Ta$_{2}$Pb in I4/mmm was studied in HSE06, where its B$_{0}$ equals 165 GPa.